| Formula | Symmetry | Case | Functional | Remark | Result |
|---|---|---|---|---|---|
| β-Si₃N₄(0001) functionalized with NH₂ at 6.0/nm² and NH at 6.0/nm² | - | band of the rock of NH2 bonded to Si (one mode per cell) at the reacting site after the step N-H* + SiMe2(NMe2)2 → N-SiMe2(NMe2)* + HNMe2, 1.5 nm² cell | r2SCAN+rVV10 | not checked against measurements; the product may have lower forms | infrared band strength per cell for out-of-plane polarisation 14 km/mol |
| a-In–Ga–Zn–O with cation ratio In:Ga:Zn = 2:3:1 | - | In atom (with a share of the trapped electrons; neighbours O at 2.32, 2.38 and 2.38 Å; nearest metal In at 3.21 Å; 2.25 Å from the defect) at an O vacancy holding one H (charge -1; as H on metal; the missing O was bonded to 2 In and 1 Ga; nearest metals Ga at 1.8 Å, In at 2.2 Å, In at 2.2 Å, Ga at 3.4 Å and In at 3.5 Å) | r2SCAN ΔSCF | not checked against measurements; a learned potential made the glass; it may ionize in a larger cell; metals trap two of the electrons, and in HSE06 such forms are almost never as stable as charge +1; includes a lasting rearrangement of the glass; without the cell's charged background, about 0.2 eV higher per unit of positive charge | XPS chemical shift ΔEb of the In 3d level relative to its mean in the defect-free film -0.70 eV |
| low-cristobalite SiO₂(101) carrying 4.9 Si-H moieties per nm² | - | reaction Si-H* + MoOCl4 → Si-Cl* + MoHOCl3, 1.63 nm² cell, gas at 10 Pa | transition-state theory on HSE06-D3(BJ)//r2SCAN+rVV10 | r2SCAN+rVV10 missed its lab check on sticking probabilities | log10 of net reaction events per site per second at 150 °C, disregarding competing reactions -6.6; log10 of net reaction events per site per second at 250 °C, disregarding competing reactions -5.5; log10 of net reaction events per site per second at 350 °C, disregarding competing reactions -4.7; log10 of net reaction events per site per second at 450 °C, disregarding competing reactions -4.1 |
| gas-phase reaction CH3CH2OH + cyclo[OSiH2OSiH2] → CH3CH2OSiH2OSiH2OH | - | second reactant: a molecular model of a siloxane ring of two Si; surface modeled: silica | ωB97X-D3(BJ) | - | change in entropy from reactants to products at 298 K and 1 bar -136.8 J/(mol K); vibrational zero-point term in ΔrH 4.8 kJ/mol |
| MoOCl₃ on O-precovered Mo(110) (5.3 O/nm²) | - | 1.12 nm² cell | rev-vdW-DF2 | this method missed its lab check on clean surfaces; it may split as it lands; an adsorbed state may be short-lived | change in E_ads with respect to the pristine surface (positive = less strongly bound) 1.03 eV |
| corundum (alumina) | - | ruthenium substituting for aluminum, charge -1 | r2SCAN | - | on-site spring constant k_min of ruthenium in the most compliant direction 34.3 eV/Å²; on-site force constant of Ru along the intermediate principal axis 36.0 eV/Å²; Ru self-force constant along the stiffest principal axis 36.0 eV/Å² |
| ordered Ga₀.₂₅Al₀.₇₅P | P4̄3m | erbium substituting for aluminum, an ordered alloy, with the pure elements as reservoirs | HSE06 | the guest's 4f shell is frozen; not checked against measurements | defect formation energy E^f for a mid-gap Fermi level 0.11 eV; defect charge state q (EF at midgap) 0.00 e; defect formation energy ΔHD,q (q = 0, EF = EV) 0.11 eV |
| gas-phase dissociative ionization e⁻ + GaH2(OiPr) → GaH2⁺ + OiPr + 2 e⁻ | - | - | B2GP-PLYP-D3(BJ)//ωB97X-D3(BJ) | not checked against measurements | thermochemical onset at 0 K 11.13 eV |
| polar orthorhombic (Pca21) ZrO2 with Sr on 6.25% of the cation sites and Mo on 6.25% of the cation sites | - | stress-free, one quasi-random Zr28Sr2Mo2O64 cell, single domain, axis 1 the long one and 3 along the polarization as counted from fluorite | r2SCAN | not checked against measurements; the polar phase is strongly distorted; functionals disagree widely | film piezoelectric modulus d33,f under substrate clamping, along c -26.92 pm/V |
| CCCC on Al-terminated RuAl(100) | - | - | rev-vdW-DF2 | - | nearest surface Al distance from adsorbate C 2.01 Å; longest carbon-carbon bond length in the adsorbate 1.40 Å |
| cuprite (cuprous oxide) | - | chromium interstitial, in the growth that favours it most, with chemical potentials relative to the elements of -3.96 eV for Cr | r2SCAN with HSE06 band edges | a lower state may be missing; not checked against measurements | defect formation energy ΔHD,q (q = 0, EF = EV) 5.70 eV |
| Zn-Ti co-doped h-BN-like AlN (8.33% Zn, 8.33% Ti of cation sites), constrained to be planar | - | stress-free, one quasi-random Al40Zn4Ti4N48 cell | PBEsol | not checked against measurements | energy relative to the wurtzite phase 142.5 meV per formula unit |
| PH₃(ads) → PH₂(ads) + H(ads) on the Rh(111) surface | - | - | harmonic transition-state theory on RPBE//rev-vdW-DF2 | the saddle is mainly another motion than the bond's breaking | log10(k1/s⁻¹), forward step, T = 200 °C 10.4; log10(k1/s⁻¹), forward step, T = 300 °C 10.7; log10(k1/s⁻¹), forward step, T = 400 °C 10.9; common logarithm of the rate constant of the back reaction in s⁻¹ per site, at 300 °C and unit coverages 5.2; log10 of the reaction probability per gas-surface collision at 300 °C 0.0 |
| sphalerite-type AlN with Zr occupying 18.8% of the cation sublattice and compensating vacancies occupying 6.25% of it | - | stress-free, one quasi-random Al36Zr9N48 cell | r2SCAN+rVV10 | - | volume per cation site 22.36 Å3 |
| 4H-SiC | P63mc | interstitial Ni, 4H polytype, charge +2, spin 1, about C3v symmetry, nucleus: Si with 4 C at 1.87 to 1.91 Å, 3.97 Å from the atom with the most spin, mean of 3 alike | r2SCAN on HSE06 geometries | the isotropic part lacks core polarization | isotropic ²⁹Si hyperfine parameter A_iso -14.8 MHz; A_dip(²⁹Si) (A∥ = A_iso + 2A_dip) -3.07 MHz |
| gaseous NbO(NEtMe)3 | - | - | PBE0-D3(BJ) | - | molecular dipole moment 3.37 D; E_HOMO -5.75 eV; computed E_LUMO − E_HOMO 5.44 eV; ZPE 876.4 kJ/mol; S⦵(298 K) 609 J/(mol K); calculated harmonic wavenumber of the strongest IR absorption band 2986 cm⁻¹ |
| wurtzite GaN | P63mc | Sb on Ga's site | DD-RSH-CAM | a charge may not be stable | ZPL (h⁺ capture at q = +1) 3.08 eV; Franck–Condon shift for hole capture at charge +1 0.73 eV; average vibrational quantum for hole capture by a center of charge +1 77 meV; lower limit of the Huang-Rhys parameter for hole capture at q = +1 9.5; classical activation energy for non-radiative capture of a hole by the defect with charge +1 1.90 eV; peak emission energy Eem for hole capture at charge +1 (if radiative) 2.35 eV |
| freestanding (001)-oriented ZrO₂ thin film 6 cation layers thick, cut from the ferroelectric orthorhombic Pca2_1 phase | - | polar axis c, 1×2 cell, with 2 × (OH⁻ added on the positive face and H⁺ added on the negative face), doped with 1 Ge for Zr per 53 Å² cell, dopants in the outermost cation layer at the polarization's negative face | LDA on r2SCAN+rVV10 geometries | not checked against measurements | Ge dissolution energy from rutile-phase GeO₂, with monoclinic ZrO₂ as by-product -0.668 eV per Ge |
| otherwise saturated Cl/Si(001)-(2×1) surface | - | reaction AsH2C(CH3)3(g) → AsHC(CH3)3* + H* (dissociative adsorption) at the two atoms of one dimer (bare Si and bare Si), 2.36 nm² cell | RPBE//r2SCAN+rVV10 | r2SCAN+rVV10 missed its lab check on barriers | reaction barrier with respect to the adsorbed initial state 0.58 eV; E(TS) − E(separated reactants) -0.06 eV; reverse barrier 1.19 eV |
| gaseous PtCl | - | name: platinum monochloride | binary-encounter-Bethe (BEB) theory on Hartree-Fock orbitals with an ωB97M-V threshold | not checked against measurements; Hartree-Fock's electronic state may differ from DFT's | Maxwellian EII rate coefficient at kT_e = 2 eV 3.7e-16 m³/s; Maxwellian EII rate coefficient at kT_e = 3 eV 2.8e-15 m³/s; Maxwellian EII rate coefficient at kT_e = 5 eV 1.7e-14 m³/s; Maxwellian EII rate coefficient at kT_e = 10 eV 7.8e-14 m³/s |
| the intermediate in the aqueous cleavage of the Si-C bond of SiF3-CH3 (a cluster model of a low-k organosilicate) by HF2⁻ | - | 1 further explicit water, etchant at 1 mol/L, associative path; at this point: adduct | ωB97M-V/SMD//B3LYP-D4 | - | Si(central)–C(leaving) Wiberg index 0.78; net atomic charge of the silicon centre from intrinsic atomic orbitals 1.96 e; charge of the departing C atom in the intrinsic atomic orbital basis -0.95 e |
| InGaZnO₄ in the amorphous phase | - | In atom (bonded to 6 O at 2.12 to 2.42 Å), defect-free, quenched sample 3 | LAK on r2SCAN geometries | such values missed their lab check, which had only other elements; a learned potential made the glass | C_Q (e²qQ/h) of ¹¹⁵In 91 MHz |
| Yb-doped polar orthorhombic ZrO₂ (Pca2₁) with Yb on 6.25% of cation sites and charge-compensating vacancies on 1.56% of O sites | - | stress-free, one quasi-random Zr30Yb2O63 cell, single domain, axis 1 the long one and 3 along the polarization as counted from fluorite | r2SCAN+rVV10 | not checked against measurements | C11 361 GPa; C22 377 GPa; C33 372 GPa; C23 126 GPa; C13 113 GPa; C12 147 GPa |
| amorphous In-Ga-O with In:Ga = 1:1 | - | O atom (bonded to 2 In and 1 Ga; 3.27 Å from the defect) at an O vacancy holding one H (charge +1; as H on metal; the missing O was bonded to 2 In and 1 Ga; nearest metals Ga at 1.7 Å, In at 2.1 Å, In at 2.8 Å, Ga at 3.1 Å and Ga at 3.2 Å) | LAK on r2SCAN geometries | such values missed their lab check; a learned potential made the glass | oxygen-17 quadrupolar coupling C_Q 4.96 MHz |
| CuCl(PF₃)(g) dissociating to CuCl(g) and PF₃(g) | - | - | PBE0-D3(BJ)//ωB97X-D3(BJ) | not checked against measurements | D_0 1.61 eV |
| gas-phase dissociative ionization e⁻ + Mo(PhEt)(CO)2 → Mo(CO)2⁺ + PhEt + 2 e⁻ | - | PhEt: ethylbenzene | r2SCAN-D4//ωB97X-D3(BJ) | not checked against measurements | thermochemical onset at 0 K 10.26 eV |
| Si₀.₅Ge₀.₅(100) passivated with OH on the Si end and H on the Ge end of every dimer, switching sides from one dimer to the next in the row | - | Cl atom (in Cl2HMoO2; bonded to Mo; accepting an H bond from O; one of 2 alike) of reacted MoO2Cl2 (split into Cl2MoO (on Ge and H) and O (on Ge and Si)), coverage 0.82 per nm² | HSE06 ΔSCF on r2SCAN+rVV10 geometries | not checked against measurements; one random arrangement of the alloy; other products may be lower | ΔBE(Cl 2p3/2) vs. Cl bonded to Mo in MoO₂Cl₂(g) -4.16 eV |
| WHO₂Cl on the (110) surface of tungsten | - | - | RPBE//rev-vdW-DF2 | the same calculation in rev-vdW-DF2 missed its lab check; some starts fell apart, so it may be short-lived | formation energy relative to W(s), HCl(g), H₂O(g) and H₂(g) -2.67 eV |
| H₂S on an otherwise clean Al(111) surface | - | coverage 0.91 per nm², intact | RPA@PBEsol//r2SCAN+rVV10 | not checked against measurements | E_ads (negative for stable adsorption) -0.11 eV |
| pre-reaction complex of the gas-phase insertion WBr₅ + SiH₂ → W(SiH₂Br)Br₄ | - | doublet | PW6B95-D3(BJ)//ωB97X-D3(BJ) | not checked against measurements; strong spin-orbit coupling is left out | enthalpy minus the summed enthalpies of the isolated reactants, all at 298 K -142.3 kJ/mol |
| threefold-coordinated Si with two C and one N neighbours and an unpaired dangling bond, near the nitrided SiO₂/4H-SiC(112̄0) interface | - | 0.6 Å into the 4H-SiC from interface 1, total charge 0, reaction: Si-F + H2O → Si-OH + HF | r2SCAN + harmonic transition-state theory | one path at one site in one model; an end point may not be fully relaxed; the reactants have a lower arrangement; only H's modes are counted, with one too many at the saddle; no tunnelling; not checked against measurements | hydrogen-to-deuterium isotope effect on the forward reaction rate at 125 °C 2.8; hydrogen-to-deuterium isotope effect on the forward reaction rate at 400 °C 1.7 |
| ordered Ge₀.₂₅Si₀.₇₅ | P4̄m2 | calcium substituting for silicon, an ordered alloy, on the 2g site with 2 Si + 2 Ge neighbours at a mean 2.38 Å | HSE06 | may be too deep; unreliable, as a larger cell changes the relaxation energy greatly; this method missed its lab check on levels | lattice reorganization energy λ (e⁻ capture, initial q = 0) 0.10 eV; average phonon energy for electron capture in charge state 0 29 meV |